{"compound": "Mg₂Hg₂S₃Se", "space_group": "R3m, no. 160", "system": "-3% biaxial strain in the (11-20) plane", "method": "DFT-HSE06", "strain normal to the (11-20) plane [%]": 2.949}
{"compound": "YFI₂", "space_group": "P6₃/mmc, no. 194", "system": "+1.5% biaxial strain in the (11-20) plane", "method": "HSE06+D3", "strain normal to the (11-20) plane [%]": -0.698}
{"compound": "2H-SiC", "system": "-1.5% biaxial strain in the (11-20) plane", "method": "DFT-r2SCAN", "strain normal to the (11-20) plane [%]": 0.481}
{"compound": "Sn2Ge3SeTe4", "space_group": "R3m", "system": "-0.8% biaxial strain in the (11-20) plane", "method": "r2SCAN+rVV10", "strain normal to the (11-20) plane [%]": 0.385}
{"compound": "rhombohedral Sb", "space_group": "R-3m", "system": "-0.5% biaxial strain in the (11-20) plane", "method": "DFT-r2SCAN", "strain normal to the (11-20) plane [%]": 0.230}
{"compound": "molybdenum phosphide (MoP)", "space_group": "P6̄m2, no. 187", "system": "+1% biaxial strain in the (11-20) plane", "method": "DFT-r2SCAN", "strain normal to the (11-20) plane [%]": -0.734}
{"compound": "Hg4Zn3Se2Te5", "space_group": "R3m", "system": "+0.8% biaxial strain in the (11-20) plane", "method": "DFT-r2SCAN", "strain normal to the (11-20) plane [%]": -0.740}
{"compound": "cadmium manganese sulfide (Cd₂MnS₃)", "space_group": "P6₃mc, no. 186", "system": "+1% biaxial strain in the (11-20) plane", "method": "DFT-HSE06", "remark": "not the ground state", "strain normal to the (11-20) plane [%]": -1.054}